DFT results

K₂SrCu(NO₂)₆ (potassium strontium hexanitrocuprate(II)) (Fmmm, No. 69) by r²SCAN -> rate of change of the band gap with pressure -31.0 meV/GPa, calculated band gap volume deformation potential 1.07 eV, calculated direct-gap volume deformation potential a_V 0.98 eV, d(log moment)/d(log volume) 0.00, B 34.6 GPa
Zn₂Pt₃O₈ (C2/m, No. 12) by r²SCAN -> rate of change of the band gap with pressure 13.3 meV/GPa, calculated band gap volume deformation potential -1.77 eV, calculated direct-gap volume deformation potential a_V -1.39 eV, B 134 GPa
Sr₄SnTe₅ (I4, No. 79) by r²SCAN+rVV10 -> rate of change of the band gap with pressure -111 meV/GPa, calculated band gap volume deformation potential 3.97 eV, calculated direct-gap volume deformation potential a_V 3.83 eV, B 35.8 GPa
Ba₃Sr₂CaO₆ (C2/m, No. 12) by r²SCAN -> rate of change of the band gap with pressure -22.6 meV/GPa, calculated band gap volume deformation potential 1.91 eV, calculated direct-gap volume deformation potential a_V 1.92 eV, B 84.8 GPa
NiMoO₄ (nickel molybdate) (P2₁/c, No. 14) by r²SCAN+U -> rate of change of the band gap with pressure -16.5 meV/GPa, calculated band gap volume deformation potential 1.45 eV, d(log moment)/d(log volume) 0.07, B 88.2 GPa
Ba3SrY2Sb2O12 (R3) by r²SCAN -> rate of change of the band gap with pressure 75.2 meV/GPa, calculated band gap volume deformation potential -10.7 eV, B 143 GPa
BaLaMnN₄ (P2₁/m, No. 11) by r²SCAN -> rate of change of the band gap with pressure 19.8 meV/GPa, calculated band gap volume deformation potential -1.34 eV, calculated direct-gap volume deformation potential a_V -1.64 eV, B 67.4 GPa
MnSiF₆ (manganese fluorosilicate) (P2₁/c, No. 14) by r²SCAN+U -> rate of change of the band gap with pressure 21.2 meV/GPa, calculated band gap volume deformation potential -0.57 eV, calculated direct-gap volume deformation potential a_V -0.57 eV, d(log moment)/d(log volume) 0.00, B 26.8 GPa
K2NiF4-type SrLaCoO₄ (I4mm, No. 107) by r²SCAN+U -> rate of change of the band gap with pressure -2.3 meV/GPa, calculated band gap volume deformation potential 0.38 eV, calculated direct-gap volume deformation potential a_V -2.91 eV, B 162 GPa
BaAl₂S₄ (barium thioaluminate) (I422, No. 97) by r²SCAN+rVV10 -> rate of change of the band gap with pressure 15.6 meV/GPa, calculated band gap volume deformation potential -0.59 eV, calculated direct-gap volume deformation potential a_V 0.42 eV, B 37.5 GPa
PbPd(IO₃)₄ (P1, No. 1) by r²SCAN -> rate of change of the band gap with pressure 1.8 meV/GPa, calculated band gap volume deformation potential -0.04 eV, calculated direct-gap volume deformation potential a_V -0.27 eV, B 24.5 GPa
CaP₂O₆ (calcium metaphosphate) (P2₁/c, No. 14) by r²SCAN -> rate of change of the band gap with pressure 55.1 meV/GPa, calculated band gap volume deformation potential -3.11 eV, calculated direct-gap volume deformation potential a_V -3.06 eV, B 56.6 GPa